| Crystal | System | Theory | Remark | ¹⁷O NMR quadrupolar coupling parameter C_Q [MHz] | Electric field gradient asymmetry parameter |
|---|---|---|---|---|---|
| amorphous-phase InGaZnO4 | O atom (neighbours Ga at 1.89 Å (which has 4 O), Ga at 2.04 Å (5 O), Zn at 2.08 Å (4 O), Zn at 2.16 Å (4 O); 3.71 Å from the defect) at an O vacancy (charge +2; the missing O was bonded to 1 Ga and 2 Zn; nearest metals Zn at 2.3 Å, Zn at 3.0 Å, Ga at 3.4 Å, Zn at 3.5 Å and Ga at 3.6 Å) | r2SCAN meta-GGA | such values missed their lab check; a learned potential made the glass; includes a lasting rearrangement of the glass; the sign means little, as η is near 1 | 2.69 | 0.87 |